Simulation summary

Pd₂Sc₃Mg in P4/mmm, (110) slab, 11.9 Å film / HSE06 (remark: doubtful: it includes the strain energy of another functional's geometry) / E_surf: 1.25 J/m²
Zn₂BaSi₂ in I4/mmm, (100) slab, 8.9 Å film / PBEsol / E_surf: 0.90 J/m²
FeBa₃Sb₂O₆ in P-3m1, (10-10) slab, 5.0 Å film / HSE06 (remark: not the ground state; doubtful: it includes the strain energy of another functional's geometry) / E_surf: 0.61 J/m²
U2Pt2In in P42/mnm, (100) surface, 7.4 Å film / LDA (remark: doubtful: it includes the strain energy of another functional's geometry) / E_surf: 1.83 J/m²
Co₃Fe₃Mn in R3m, (11-20) slab, 4.9 Å film / MEAM (force field) / E_surf: 2.09 J/m²
Sc3Cu3SiGe2 in P-62m, (10-10) surface, 22.2 Å film / HSE06 (remark: doubtful: it includes the strain energy of another functional's geometry) / E_surf: 1.77 J/m²
Zn₂SrF₆ in C2/m, (010) slab, 6.0 Å film / r2SCAN / E_surf: 0.52 J/m²
BaRuIrGe2 in I-4m2, (100) surface, 12.8 Å film / r2SCAN+SOC (remark: doubtful: it includes the strain energy of another functional's geometry) / E_surf: 1.44 J/m²
AgLaSrSTe₂ in Cmcm, (010) slab, 14.4 Å film / PET-MAD-S 1.6+D3(BJ) (machine-learned potential) / E_surf: 0.75 J/m²
Ti₂ZrHfAs₂ in I4mm, (100) slab, 7.5 Å film / r2SCAN / E_surf: 1.99 J/m²
CoIr in I4₁/amd, (001) slab, 5.6 Å film / rVV10 (remark: doubtful: it includes the strain energy of another functional's geometry) / E_surf: 3.08 J/m²
CoCrTi₂ in Fm-3m, (110) slab, 4.2 Å film / PBEsol / E_surf: 2.44 J/m²
MnMgF₄ in C2/c, (001) slab, 7.3 Å film / vdW-DF2 (remark: doubtful: it includes the strain energy of another functional's geometry) / E_surf: 0.61 J/m²
AlPt₅ in C2/m, (100) slab, 5.7 Å film / r2SCAN / E_surf: 1.69 J/m²
NbZr₂HfN₄ in P4/mmm, (110) slab, 6.7 Å film / r2SCAN / E_surf: 1.58 J/m²
Zn₆Cu₅ in Immm, (001) slab, 11.3 Å film / r2SCAN / E_surf: 1.29 J/m²